optB88-vdW predicts that W4Ta7Mo5 in P-43m, #215 (remark: doubtful) has a refractive index at 193 nm of 0.905.

DFT (PBEsol) gives a (100)-oriented surface of Co3Ga in I4/mmm, #139 (d_slab = 3.6 Å) a density of states within about 0.2 eV of the Fermi level of 1.097 states/eV per atom, a spin polarisation near the Fermi level of -52.64 % and a largest spin moment on one atom of 1.680 μB.

SCAN+rVV10 gives a (001)-oriented surface of ZnAs2 in P43212, #96 (d_slab = 9.7 Å) (remark: doubtful: it includes the strain energy of another functional's geometry) a surface energy of 0.53 J/m2.

hybrid DFT (HSE06) predicts that a (100)-oriented surface of Sn3O4 in Pbam, #55 (d_slab = 14.6 Å) has an electron affinity of 4.05 eV.

DFT (LDA) predicts that a (110)-oriented surface of Ca2AuGa in P4/mmm, #123 (d_slab = 10.1 Å) has a work function of 3.22 eV.

PET-MAD-S 1.6 (machine-learned potential) gives a (11-20)-oriented surface of AlB3As4 in R3m, #160 (d_slab = 3.5 Å) a surface energy of 0.71 J/m2.

DFT (r2SCAN) gives Cd2Ge2P3As in C2, #5 a mean electron mass of 0.08 m_e.

DFT (LDA) predicts that LaNi2Pt2Ga6 in Amm2, #38 (remark: doubtful: it includes the strain energy of another functional's geometry) has an energy of formation of -0.66 eV/atom.

HISS gives a sheet of In3GaSe3S in Pmc21 (2 layers) a calculated smallest direct gap of 2.353 eV.

DFT (r2SCAN) gives the neutral Zr vacancy (V_Zr) (14-fold site) in Zr3PtN in Cmcm, #63 (30 atoms/cell) a density of states within about 0.4 eV of the Fermi level of 0.618 states/eV per atom.

DSH predicts that the neutral P vacancy (V_P) (site 5 of 8) in In3Ga3Al2P8 in Pm, #6 (32 atoms/cell) (remark: doubtful) has a net spin moment of the cell of 0.500 μB and a largest spin moment on one atom of 0.048 μB.

hybrid DFT (HSE06) gives a neutral Ti vacancy (site 2 of 3) in HfNbTi3C5 in I4mm (50-atom cell) a density of states within about 0.4 eV of the Fermi level of 0.177 states/eV per atom.

DFT (r2SCAN) predicts that a (110)-oriented surface of ZrPt5Zn4 in P4/mmm, #123 (d_slab = 8.2 Å) has a surface energy of 1.66 J/m2.

DFT (r2SCAN) gives Co replacing Ni (Co_Ni) in BaVNiAs2 in I-4m2, #119 (1 of 5 replaced) a density of states within about 0.4 eV of the Fermi level of 0.455 states/eV per atom, a spin polarisation near the Fermi level of 25.65 %, a net spin moment of the cell of 7.797 μB and a largest spin moment on one atom of 1.644 μB.

HSEsol gives Ca2MnSbO6 in C2/m (remark: not the ground state) a calculated widest gap near the Fermi level of 2.314 eV, a calculated gap between filled and empty levels of 2.314 eV and a largest spin moment on one atom of 3.486 μB.

hybrid DFT (HSE06) predicts that the (010) surface of FeSeS in P21/c (13.8 Å film) has a surface energy of 1.11 J/m2.

optB88-vdW predicts that Li substituting for Mg in CaMgCu in P21/c (1 in 8) has a density of states within about 0.4 eV of the Fermi level of 0.560 states/eV per atom.

DFT (r2SCAN) gives Hf replacing Y (Hf_Y) in cubic Laves phase YCo2 in Fd-3m, #227 (1 of 8 replaced) a lattice constant a of 7.132 Å, a mean distance from the doped site to its 16 nearest neighbours of 2.945 Å and a change in volume per atom of -1.751 %.

r2SCAN+rVV10 predicts that As replacing Si (As_Si) in SiCl2 in Pnma, #62 (1 of 8 replaced) has a calculated gap between filled and empty levels of 0.000 eV.

r2SCAN+rVV10 predicts that the (100) surface of CaRhGa3 in I4mm (6.3 Å film) has a work function of 3.94 eV.

hybrid DFT (HSE06) gives a (100)-oriented surface of BaRuRhP2 in I-4m2, #119 (d_slab = 5.9 Å) a work function of 3.91 eV.

SevenNet-l3i5 (machine-learned potential) predicts that Ba replacing Ti (Ba_Ti) in osbornite (TiN) (1 of 27 replaced) has a substitution energy of 8.47 eV.

DFT (LDA) predicts that a 2D sheet of In2Ga2S3Te3 (remark: doubtful) has an ionization energy of 5.19 eV.

DFT (r2SCAN) predicts that Ta2NiPd3Au2 in C222, #21 has a volume of 15.3 Å³/atom.

vdW-DF-C09 predicts that a neutral Co vacancy in BaCoO2 in P3121 (36-atom cell, from the pure elements) (remark: doubtful: it includes the strain energy of another functional's geometry) has a defect formation energy of -0.28 eV.

DFT (r2SCAN) predicts that a (100)-oriented surface of Si2GeSn in Ama2, #40 (6.0 Å layer with hydrogen surface passivation) has a calculated band gap of 1.54 eV.

DFT (r2SCAN) predicts that Mg2In5Bi in Pbam has an energy of formation of -0.03 eV/atom.

DFT (r2SCAN) predicts that a (110)-oriented surface of LiPdH in P4/mmm, #123 (d_slab = 15.6 Å) has a distance between the film's outermost nuclei of 14.29 Å and a shortest distance between two atoms of 1.838 Å.

DFT (r2SCAN) predicts that Te replacing B (Te_B) (site 1 of 2) in Ga2AlB2As5 in Cm, #8 (1 of 12 replaced) (remark: doubtful) has a substitution energy of 2.38 eV.

optB86b-vdW gives a neutral K vacancy (site 2 of 2) in K2YBiS4 in P2/m (32-atom cell, from the pure elements) (remark: doubtful: it includes the strain energy of another functional's geometry) a defect formation energy of 3.55 eV.

DFT (r2SCAN) predicts that As replacing Sb (As_Sb) (11-fold site) in Li2Sb in P-62c, #190 (1 of 12 replaced) has a lattice constant a of 7.864 Å, a lattice constant c of 6.569 Å, a mean distance from the doped site to its 11 nearest neighbours of 2.821 Å and a change in volume per atom of -1.973 %.

mBEEF gives a (110)-oriented surface of HfFePtAl in F-43m, #216 (d_slab = 6.6 Å) (remark: doubtful) a density of states within about 0.2 eV of the Fermi level of 0.605 states/eV per atom.